Relaxed structures from a DFT study of B on Si's site next to a vacancy of Si in SiC (F-43m)

They can include metastable forms and reference structures, such as a clean host or a free molecule. Learned potentials proposed many of the starting structures, and made any amorphous part.

A periodic cell (BC128Si126, charge -1, net moment 2 μB), relaxed in DD-r2SCAN (15.3% exact exchange):
255
Lattice="-8.6887 8.6887 8.6887 8.6887 -8.6887 8.6887 8.6887 8.6887 -8.6887" pbc="T T T"
Si 8.682 8.69 -8.683
C 7.598 7.603 -7.598
Si 8.686 6.514 -6.516
Si 6.513 8.689 -6.513
C 5.427 7.602 -5.428
Si 13.031 4.344 -4.343
Si 6.515 6.512 -4.345
Si 4.341 8.689 -4.342
C 3.254 3.259 -3.255
C 5.428 5.426 -3.26
C 9.774 5.429 -3.262
C 3.255 7.602 -3.255
C 7.6 7.602 -3.26
C 5.428 9.776 -3.26
C 3.261 11.956 -3.262
Si 4.332 2.171 -2.172
Si 13.03 2.173 -2.173
Si 2.169 4.346 -2.17
Si 6.516 4.331 -2.183
Si 10.859 4.344 -2.174
Si 4.342 6.513 -2.173
Si 8.688 6.514 -2.175
Si 2.165 8.689 -2.166
Si 6.513 8.688 -2.175
Si 4.343 10.865 -2.174
Si 2.171 13.035 -2.172
C 3.253 1.09 -1.081
C 7.614 1.084 -1.073
C 1.081 3.263 -1.082
C 5.428 3.263 -1.079
C 9.773 3.256 -1.089
C 3.254 5.433 -1.084
C 7.6 5.425 -1.092
C 11.945 5.43 -1.089
C 1.076 7.607 -1.077
C 5.428 7.601 -1.088
C 9.772 7.601 -1.09
C 3.258 9.777 -1.088
C 7.597 9.775 -1.091
C 1.086 11.947 -1.087
C 3.26 14.111 -1.077
C 1.075 16.292 -1.076
Si 8.695 -0.001 0.005
Si 13.03 0 -0.001
Si 2.167 2.177 0.004
Si 6.517 2.171 -0.002
Si 10.86 2.174 -0.001
Si 4.341 4.348 0.002
Si 8.688 4.343 -0.003
Si -0.005 4.355 0.005
Si 2.163 6.521 0.003
Si 6.514 6.513 -0.004
Si -0.029 8.687 0.029
Si 4.342 8.689 -0.001
Si 8.683 8.687 -0.007
Si 2.167 10.858 0.003
Si -0.004 13.027 0.003
Si 4.344 13.029 0.005
Si 2.171 15.203 0
C 3.257 -1.086 1.086
C 7.606 -1.088 1.089
C 11.948 -1.087 1.088
C 1.082 1.088 1.089
C 5.429 1.087 1.086
C 9.779 1.086 1.091
C 14.116 1.088 1.087
C -1.089 3.262 1.089
C 3.253 3.263 1.089
C 7.603 3.259 1.087
C 11.947 3.261 1.085
C 1.074 5.443 1.09
C 5.428 5.432 1.087
C 9.773 5.431 1.083
C 3.257 7.604 1.086
C 7.599 7.6 1.082
C -1.138 7.66 1.137
C 1.086 9.775 1.084
C 5.43 9.776 1.084
C -1.085 11.946 1.084
C 3.258 11.943 1.088
C 1.084 14.118 1.087
Si 4.342 -2.174 2.172
Si 2.17 0.001 2.172
Si 6.517 0 2.172
Si 10.863 0 2.175
Si -0.003 2.177 2.174
Si 4.341 2.174 2.172
Si 8.692 2.175 2.172
Si 13.032 2.177 2.174
Si 6.514 4.344 2.172
Si -2.174 4.357 2.174
Si 2.163 4.354 2.173
Si 10.87 4.357 2.17
Si 4.341 6.518 2.173
Si 8.685 6.515 2.169
Si -0.032 6.55 2.168
B -2.165 8.706 2.164
Si 2.164 8.689 2.172
Si 6.516 8.689 2.171
Si -0.032 10.827 2.173
Si 4.342 10.859 2.174
Si -2.171 13.024 2.17
Si 2.163 13.024 2.173
C -3.042 7.601 3.041
C -1.146 9.708 3.182
C 7.601 -3.257 3.26
C 1.085 -1.086 3.258
C 5.429 -1.086 3.258
C 9.776 -1.087 3.26
C -1.088 1.088 3.26
C 3.257 1.086 3.258
C 7.604 1.087 3.258
C 11.948 1.088 3.26
C -3.259 3.263 3.258
C 1.086 3.259 3.26
C 5.429 3.258 3.258
C 9.78 3.265 3.257
C -1.082 5.432 3.26
C 3.257 5.432 3.26
C 7.6 5.429 3.257
C 1.084 7.603 3.258
C 5.43 7.603 3.259
C 9.769 7.6 3.254
C 3.257 9.773 3.258
C -3.256 11.943 3.255
C 1.075 11.934 3.253
C -1.087 14.118 3.257
C 3.254 14.116 3.257
Si 8.686 -4.341 4.347
Si 2.172 -2.173 4.345
Si 6.515 -2.17 4.347
Si 10.861 -2.176 4.346
Si 0 0 4.346
Si 4.344 0 4.346
Si 8.689 0 4.346
Si -2.174 2.177 4.344
Si 2.172 2.173 4.346
Si 6.514 2.17 4.346
Si 10.862 2.177 4.345
Si -0.001 4.35 4.343
Si 4.342 4.344 4.346
Si 8.683 4.34 4.344
Si -4.34 4.361 4.339
Si 2.166 6.521 4.341
Si 6.516 6.515 4.346
Si 10.857 6.514 4.329
Si -2.166 6.565 4.325
Si -0.035 8.696 4.307
Si 4.342 8.689 4.344
Si -2.166 10.819 4.291
Si 2.163 10.858 4.341
Si -4.34 13.02 4.34
Si -0.001 13.025 4.339
C 7.599 -5.425 5.435
C 5.428 -3.257 5.431
C 9.772 -3.256 5.434
C 3.258 -1.086 5.431
C 7.602 -1.085 5.431
C 1.089 1.086 5.434
C 5.43 1.085 5.431
C 9.776 1.089 5.43
C -1.086 3.261 5.43
C 3.26 3.256 5.433
C 7.6 3.254 5.43
C 1.088 5.43 5.432
C 5.431 5.427 5.434
C 9.765 5.422 5.428
C -3.252 5.453 5.414
C -1.078 7.604 5.436
C 3.257 7.602 5.43
C 7.602 7.603 5.431
C 1.073 9.771 5.417
C 5.43 9.775 5.431
C -1.083 11.937 5.415
C 3.255 11.945 5.428
C -5.548 7.486 5.547
C -3.141 9.879 5.54
Si 8.684 -6.512 6.52
Si 6.515 -4.335 6.525
Si 4.347 -2.168 6.522
Si 8.685 -2.168 6.525
Si 2.18 0.001 6.525
Si 6.516 0 6.524
Si 0 2.174 6.517
Si 4.347 2.169 6.525
Si 8.685 2.169 6.521
Si 2.173 4.344 6.517
Si 6.515 4.335 6.525
Si -2.171 4.357 6.507
Si -4.33 6.514 6.52
Si 0.002 6.519 6.514
Si 4.343 6.516 6.516
Si 8.688 6.515 6.517
Si -6.524 8.704 6.524
Si -2.161 8.676 6.521
Si 2.163 8.689 6.508
Si 6.516 8.689 6.517
Si -0.004 10.856 6.508
C 7.599 -7.6 7.606
C 5.428 -5.429 7.602
C 7.598 -3.246 7.614
C 5.43 -1.086 7.604
C 3.271 1.082 7.615
C 7.604 1.086 7.602
C 5.435 3.246 7.613
C -3.257 3.265 7.597
C 1.088 3.256 7.603
C -1.083 5.431 7.603
C 3.261 5.429 7.603
C 7.601 5.429 7.604
C -3.254 7.6 7.608
C 1.089 7.601 7.605
C 5.43 7.603 7.603
C 3.254 9.775 7.599
Si 6.514 -6.512 8.691
Si 4.345 -4.339 8.689
Si 2.174 -2.17 8.686
Si 6.52 -2.139 8.72
Si 4.381 0.007 8.723
Si 6.515 2.138 8.72
Si -2.173 2.175 8.685
Si 2.18 2.168 8.692
Si 0.003 4.343 8.688
Si 4.349 4.337 8.689
Si -2.17 6.515 8.691
Si 2.175 6.514 8.689
Si 6.515 6.514 8.69
Si -4.345 8.689 8.686
C 5.428 -3.257 9.77
C 3.252 -1.084 9.765
C 5.506 1.019 9.834
C 1.073 1.084 9.762
C 3.273 3.248 9.771
C -1.087 3.259 9.774
C -3.258 5.429 9.777
C 1.091 5.425 9.776
C 5.431 5.429 9.775
Si 2.167 -0.013 10.849
Si 4.363 -2.124 10.854
Si 4.397 2.131 10.854
Si 0.001 2.171 10.859
Si -2.172 4.344 10.862
Si 2.183 4.331 10.86
Si 0.003 6.513 10.862
Si 4.345 6.512 10.862
C 3.148 1.19 11.829
C 3.274 -3.235 11.939
C -1.087 1.087 11.948
C -3.259 3.258 11.948
C 1.078 3.263 11.949
C 3.259 5.426 11.949
Si 0.002 0 13.033
Si -2.172 2.174 13.035
Si 2.172 2.171 13.044
C 1.08 1.09 14.124

A periodic cell (BC128Si126, charge -2, net moment 3 μB), relaxed in DD-r2SCAN (15.3% exact exchange):
255
Lattice="-8.6887 8.6887 8.6887 8.6887 -8.6887 8.6887 8.6887 8.6887 -8.6887" pbc="T T T"
Si 8.685 8.688 -8.686
C 7.597 7.603 -7.598
Si 6.514 8.689 -6.514
C 5.428 7.601 -5.428
Si 13.031 4.344 -4.343
Si 6.515 6.51 -4.345
Si 10.86 6.515 -4.343
Si 4.343 8.689 -4.343
C 3.253 3.26 -3.253
C 5.429 5.425 -3.26
C 9.773 5.428 -3.262
C 3.257 7.602 -3.257
C 7.601 7.601 -3.259
C 5.429 9.777 -3.26
C 3.262 11.956 -3.263
Si 2.172 4.342 -2.172
Si 6.515 4.325 -2.183
Si 10.859 4.344 -2.173
Si 4.343 6.511 -2.174
Si 8.689 6.513 -2.173
Si 2.167 8.689 -2.168
Si 6.514 8.689 -2.175
Si 4.343 10.868 -2.175
Si 2.174 13.043 -2.174
C 3.252 1.091 -1.079
C 7.61 1.081 -1.077
C 16.287 1.088 -1.083
C 1.082 3.261 -1.083
C 5.424 3.265 -1.077
C 9.772 3.255 -1.089
C 14.116 3.256 -1.089
C 3.255 5.433 -1.084
C 7.601 5.425 -1.092
C 11.945 5.43 -1.088
C 1.081 7.607 -1.081
C 5.429 7.601 -1.088
C 9.773 7.6 -1.088
C 3.259 9.778 -1.088
C 7.599 9.775 -1.09
C 1.088 11.949 -1.088
C 1.076 16.297 -1.076
Si 8.691 0 0.001
Si 13.03 0 -0.001
Si 2.171 2.173 0
Si 6.516 2.171 -0.007
Si 10.86 2.175 0
Si 4.343 4.346 0.001
Si 8.69 4.344 -0.002
Si -0.003 4.353 0.003
Si 2.165 6.519 0.001
Si 6.516 6.513 -0.003
Si -0.025 8.684 0.025
Si 4.342 8.689 -0.002
Si 2.166 10.859 0.002
Si -0.004 13.026 0.003
C 3.257 -1.086 1.086
C 7.606 -1.089 1.089
C 11.948 -1.088 1.087
C 1.083 1.088 1.09
C 5.429 1.086 1.087
C 9.779 1.086 1.09
C 14.116 1.087 1.087
C -1.087 3.26 1.087
C 3.253 3.263 1.089
C 7.603 3.258 1.086
C 11.947 3.261 1.085
C 1.077 5.441 1.088
C 5.429 5.433 1.089
C 9.774 5.432 1.084
C 3.258 7.604 1.086
C 7.599 7.6 1.083
C -1.127 7.66 1.127
C 1.087 9.775 1.083
C 5.431 9.776 1.084
C -1.085 11.944 1.084
C 3.259 11.944 1.087
C 1.085 14.118 1.086
Si 2.171 0 2.171
Si 6.517 0 2.17
Si 10.863 0 2.174
Si -0.001 2.176 2.173
Si 4.342 2.173 2.17
Si 8.693 2.177 2.172
Si 13.033 2.179 2.173
Si 6.516 4.345 2.172
Si -2.172 4.359 2.172
Si 2.164 4.352 2.172
Si 10.875 4.363 2.175
Si -0.033 6.548 2.165
Si 4.342 6.518 2.173
Si 8.691 6.518 2.174
B -2.157 8.682 2.157
Si 2.163 8.689 2.171
Si 6.518 8.689 2.172
Si -0.037 10.823 2.176
Si 4.342 10.86 2.173
Si -2.174 13.019 2.174
Si 2.162 13.023 2.172
Si -0.002 15.201 2.172
C -3.035 7.586 3.035
C -1.147 9.705 3.182
C 7.6 -3.256 3.26
C 1.085 -1.086 3.259
C 5.429 -1.086 3.258
C 9.777 -1.087 3.259
C -1.087 1.087 3.261
C 3.258 1.085 3.259
C 7.605 1.088 3.258
C 11.948 1.088 3.259
C -3.258 3.263 3.258
C 1.089 3.256 3.261
C 5.429 3.258 3.258
C 9.781 3.266 3.256
C -1.075 5.425 3.259
C 3.257 5.432 3.26
C 7.6 5.429 3.257
C 1.085 7.602 3.257
C 5.43 7.603 3.259
C 9.768 7.6 3.255
C 3.257 9.773 3.258
C -3.256 11.941 3.255
C 1.075 11.934 3.252
C -1.087 14.117 3.257
C 3.254 14.116 3.257
Si 8.687 -4.343 4.346
Si 6.515 -2.17 4.346
Si 10.862 -2.178 4.345
Si 0.001 0 4.347
Si 4.344 0 4.346
Si 8.69 0.001 4.346
Si -2.174 2.179 4.344
Si 2.174 2.172 4.346
Si 6.516 2.171 4.347
Si 10.864 2.18 4.345
Si -0.001 4.349 4.34
Si 4.343 4.344 4.346
Si 8.69 4.346 4.347
Si -4.339 4.368 4.339
Si 2.164 6.521 4.341
Si 6.518 6.515 4.347
Si -2.174 6.57 4.308
Si -0.041 8.694 4.307
Si 4.342 8.689 4.344
Si -2.186 10.799 4.298
Si 2.161 10.857 4.341
Si -4.341 13.014 4.341
Si -0.005 13.021 4.341
C 7.599 -5.426 5.435
C 5.428 -3.257 5.431
C 9.772 -3.256 5.433
C 3.258 -1.087 5.431
C 7.603 -1.085 5.43
C 1.089 1.085 5.434
C 5.43 1.085 5.431
C 9.777 1.089 5.429
C -1.085 3.261 5.43
C 3.261 3.256 5.434
C 7.601 3.256 5.43
C 1.088 5.43 5.432
C 5.431 5.427 5.434
C 9.771 5.428 5.424
C -3.252 5.456 5.412
C -1.082 7.604 5.433
C 3.257 7.602 5.43
C 7.602 7.603 5.431
C 1.073 9.77 5.417
C 5.43 9.774 5.43
C -1.088 11.933 5.412
C 3.255 11.944 5.428
C -5.509 7.54 5.509
C -3.176 9.859 5.523
Si 8.689 -6.516 6.518
Si 6.517 -4.336 6.524
Si 4.347 -2.168 6.524
Si 8.687 -2.169 6.523
Si 2.181 0.001 6.527
Si 6.517 0 6.526
Si 0 2.175 6.517
Si 4.348 2.168 6.528
Si 8.686 2.171 6.522
Si 2.172 4.344 6.518
Si 6.517 4.335 6.526
Si -2.175 4.363 6.502
Si -4.343 6.543 6.494
Si -0.005 6.522 6.51
Si 4.343 6.515 6.517
Si 8.695 6.517 6.517
Si -6.504 8.692 6.504
Si -2.183 8.682 6.505
Si 2.161 8.689 6.508
Si 6.518 8.688 6.517
Si -4.35 10.847 6.507
Si -0.01 10.854 6.507
Si 4.342 10.861 6.515
C 7.6 -3.248 7.611
C 5.431 -1.086 7.604
C 3.271 1.081 7.615
C 7.606 1.087 7.601
C 5.436 3.245 7.614
C -3.257 3.266 7.596
C 1.089 3.255 7.605
C -5.424 5.428 7.606
C -1.084 5.432 7.603
C 3.262 5.428 7.604
C 7.603 5.429 7.603
C -3.255 7.6 7.609
C 1.088 7.6 7.604
C 5.43 7.602 7.603
C 3.254 9.774 7.599
Si 6.515 -6.513 8.69
Si 4.348 -4.339 8.689
Si 2.178 -2.167 8.693
Si 6.523 -2.14 8.721
Si -0.001 0 8.686
Si 4.381 0.005 8.729
Si 6.512 2.134 8.725
Si -2.173 2.177 8.684
Si 2.182 2.166 8.698
Si -4.347 4.346 8.687
Si 0.002 4.344 8.687
Si 4.348 4.332 8.693
Si -6.517 6.517 8.682
Si -2.174 6.518 8.686
Si 2.173 6.513 8.688
Si 6.516 6.513 8.691
Si -4.346 8.689 8.681
C 5.429 -3.264 9.763
C 3.255 -1.085 9.77
C 5.506 1.016 9.836
C 1.077 1.081 9.767
C 3.276 3.244 9.776
C -1.087 3.258 9.774
C -3.258 5.429 9.777
C 1.091 5.425 9.776
C 5.432 5.428 9.776
Si 4.381 -2.119 10.863
Si 2.184 -0.007 10.872
Si 4.39 2.111 10.874
Si 0.006 2.171 10.861
Si -2.172 4.345 10.861
Si 2.183 4.325 10.862
Si -4.347 6.515 10.859
Si 0.003 6.513 10.861
Si 4.345 6.51 10.862
C 3.276 -3.233 11.94
C -1.087 1.086 11.948
C 3.165 1.17 11.864
C -3.259 3.258 11.948
C 3.26 5.425 11.948
C 1.077 3.265 11.953
Si 2.195 -2.146 13.032
Si 0.007 0.001 13.034
Si -2.171 2.173 13.035
Si 2.182 2.159 13.038
C 1.078 1.091 14.125

A periodic cell (BC128Si126, charge -1, net moment 2 μB), relaxed in r2SCAN:
255
Lattice="-8.7134 8.7134 8.7134 8.7134 -8.7134 8.7134 8.7134 8.7134 -8.7134" pbc="T T T"
Si 8.707 8.715 -8.708
C 7.62 7.625 -7.62
Si 8.711 6.533 -6.534
Si 6.531 8.714 -6.532
C 5.443 7.623 -5.443
Si 13.068 4.357 -4.356
Si 6.533 6.53 -4.357
Si 4.353 8.713 -4.354
C 3.264 3.268 -3.264
C 5.443 5.441 -3.269
C 9.801 5.444 -3.271
C 3.263 7.624 -3.264
C 7.622 7.623 -3.269
C 5.443 9.804 -3.269
C 3.271 11.99 -3.272
Si 13.067 2.179 -2.179
Si 6.534 4.343 -2.189
Si 2.176 4.357 -2.177
Si 10.89 4.356 -2.18
Si 4.354 6.531 -2.179
Si 8.712 6.532 -2.181
Si 2.171 8.714 -2.171
Si 6.532 8.713 -2.181
Si 4.355 10.897 -2.181
Si 2.178 13.074 -2.178
C 3.262 1.093 -1.084
C 7.636 1.086 -1.077
C 1.085 3.271 -1.085
C 5.443 3.272 -1.083
C 9.801 3.266 -1.092
C 3.263 5.448 -1.087
C 7.622 5.441 -1.095
C 11.978 5.446 -1.091
C 1.078 7.629 -1.078
C 5.444 7.623 -1.091
C 9.8 7.623 -1.092
C 3.267 9.806 -1.09
C 7.619 9.803 -1.094
C 1.089 11.981 -1.09
C 3.27 14.152 -1.081
C 1.079 16.339 -1.079
Si 8.719 -0.001 0.005
Si 13.067 0 -0.001
Si 2.175 2.182 0.002
Si 6.535 2.177 -0.003
Si 10.89 2.18 -0.001
Si -0.005 4.366 0.004
Si 4.353 4.359 0.002
Si 8.713 4.355 -0.003
Si 2.17 6.539 0.003
Si 6.533 6.531 -0.004
Si -0.03 8.715 0.029
Si 4.354 8.714 -0.001
Si 8.708 8.712 -0.006
Si 2.173 10.889 0.003
Si -0.004 13.065 0.003
Si 4.356 13.067 0.004
Si 2.177 15.247 -0.001
C 3.266 -1.089 1.089
C 7.627 -1.091 1.092
C 11.981 -1.09 1.091
C 1.086 1.091 1.092
C 5.444 1.09 1.089
C 9.807 1.089 1.094
C 14.156 1.091 1.09
C -1.092 3.271 1.091
C 3.262 3.272 1.092
C 7.624 3.268 1.09
C 11.98 3.27 1.089
C 5.444 5.447 1.09
C 9.801 5.447 1.086
C 1.078 5.458 1.093
C 3.266 7.626 1.089
C 7.62 7.622 1.086
C -1.141 7.675 1.14
C 1.088 9.803 1.088
C 5.445 9.804 1.087
C -1.088 11.98 1.087
C 3.267 11.977 1.091
C 1.087 14.158 1.09
Si 4.354 -2.18 2.178
Si 2.177 0 2.178
Si 6.535 0 2.178
Si 10.894 0 2.181
Si -0.003 2.182 2.18
Si 4.354 2.18 2.178
Si 8.717 2.182 2.178
Si 13.069 2.183 2.18
Si -2.18 4.367 2.18
Si 2.17 4.365 2.179
Si 6.533 4.356 2.178
Si 10.901 4.37 2.177
Si 4.354 6.537 2.179
Si 8.711 6.534 2.176
Si -0.03 6.566 2.176
B -2.178 8.742 2.177
Si 2.171 8.714 2.178
Si 6.535 8.714 2.177
Si -0.033 10.859 2.18
Si 4.354 10.89 2.18
Si -2.178 13.061 2.178
Si 2.169 13.061 2.179
C -3.034 7.618 3.033
C -1.151 9.736 3.19
C 7.622 -3.266 3.269
C 1.088 -1.089 3.268
C 5.444 -1.089 3.267
C 9.804 -1.09 3.269
C -1.091 1.091 3.27
C 3.266 1.089 3.268
C 7.626 1.091 3.267
C 11.981 1.091 3.269
C -3.268 3.272 3.268
C 1.088 3.269 3.27
C 5.444 3.267 3.268
C 9.808 3.275 3.266
C -1.085 5.446 3.269
C 3.266 5.447 3.269
C 7.621 5.445 3.267
C 1.087 7.625 3.267
C 5.445 7.624 3.268
C 9.797 7.622 3.263
C 3.266 9.801 3.268
C -3.265 11.977 3.265
C 1.077 11.968 3.262
C -1.091 14.158 3.266
C 3.263 14.156 3.267
Si -2.17 6.583 4.34
Si -0.035 8.721 4.32
Si -2.178 10.848 4.307
Si 8.711 -4.354 4.36
Si 2.178 -2.179 4.357
Si 6.534 -2.177 4.359
Si 10.892 -2.182 4.358
Si 0 0 4.359
Si 4.356 0 4.359
Si 8.714 0 4.358
Si -2.18 2.183 4.357
Si 2.179 2.179 4.359
Si 6.533 2.177 4.358
Si 10.893 2.184 4.358
Si -4.352 4.374 4.352
Si -0.001 4.361 4.358
Si 4.355 4.356 4.358
Si 8.709 4.354 4.357
Si 2.172 6.539 4.354
Si 6.534 6.534 4.359
Si 4.354 8.714 4.357
Si 2.169 10.889 4.353
Si -4.353 13.057 4.353
Si -0.002 13.062 4.352
C 5.444 -3.266 5.447
C 9.799 -3.265 5.45
C 3.267 -1.089 5.447
C 7.623 -1.088 5.446
C 1.092 1.089 5.45
C 5.445 1.088 5.447
C 9.803 1.092 5.446
C -1.09 3.27 5.446
C 3.269 3.266 5.449
C 7.621 3.264 5.446
C 1.091 5.446 5.448
C 5.446 5.443 5.449
C 9.793 5.438 5.443
C -3.261 5.47 5.428
C 3.266 7.624 5.446
C 7.624 7.625 5.446
C 1.076 9.799 5.432
C 5.445 9.803 5.446
C -1.087 11.971 5.43
C 3.264 11.979 5.444
C 7.621 -5.441 5.451
C -1.081 7.627 5.451
C -5.557 7.515 5.556
C -3.155 9.902 5.55
Si 8.71 -6.532 6.538
Si 6.533 -4.348 6.543
Si 4.359 -2.174 6.541
Si 8.71 -2.174 6.543
Si 2.186 0.001 6.544
Si 6.535 0 6.542
Si 0 2.18 6.536
Si 4.36 2.175 6.544
Si 8.71 2.176 6.54
Si 6.534 4.348 6.543
Si -2.177 4.37 6.525
Si 2.179 4.356 6.536
Si -4.346 6.539 6.534
Si 0.001 6.538 6.533
Si 4.355 6.535 6.535
Si 8.714 6.534 6.536
Si -6.537 8.726 6.537
Si -2.173 8.703 6.536
Si 2.169 8.714 6.526
Si 6.534 8.714 6.536
Si -4.367 10.886 6.53
Si -0.005 10.887 6.526
C 7.621 -7.622 7.627
C 5.443 -5.445 7.624
C 7.62 -3.256 7.635
C 5.445 -1.089 7.626
C 3.28 1.085 7.637
C 7.625 1.09 7.624
C -3.267 3.275 7.618
C 1.091 3.266 7.625
C 5.451 3.255 7.635
C -1.087 5.447 7.625
C 3.27 5.444 7.625
C 7.623 5.445 7.625
C -3.264 7.622 7.63
C 1.092 7.623 7.626
C 5.445 7.625 7.625
C 3.263 9.803 7.621
Si 6.532 -6.531 8.715
Si 4.355 -4.353 8.714
Si 2.179 -2.176 8.711
Si 6.537 -2.147 8.742
Si 4.393 0.007 8.748
Si 6.533 2.146 8.746
Si -2.179 2.182 8.709
Si 2.186 2.174 8.718
Si 4.361 4.349 8.714
Si 0.002 4.355 8.713
Si -2.177 6.534 8.715
Si 2.181 6.532 8.714
Si 6.533 6.533 8.715
Si -4.357 8.714 8.71
C 5.444 -3.268 9.797
C 3.262 -1.087 9.793
C 1.076 1.086 9.791
C -1.09 3.268 9.802
C 3.283 3.258 9.799
C -3.267 5.445 9.805
C 1.094 5.441 9.804
C 5.446 5.445 9.803
C 5.522 1.022 9.864
Si 4.372 -2.13 10.883
Si 2.176 -0.01 10.886
Si 4.406 2.134 10.89
Si 0.002 2.177 10.891
Si 2.189 4.343 10.892
Si -2.178 4.356 10.893
Si 0.003 6.531 10.893
Si 4.357 6.53 10.893
C 3.163 1.188 11.868
C 3.285 -3.243 11.974
C -1.09 1.09 11.982
C -3.268 3.267 11.982
C 1.082 3.272 11.983
C 3.268 5.441 11.983
Si 2.179 -2.174 13.058
Si 0.003 0 13.07
Si -2.178 2.18 13.072
Si 2.183 2.172 13.08
C 1.083 1.093 14.164
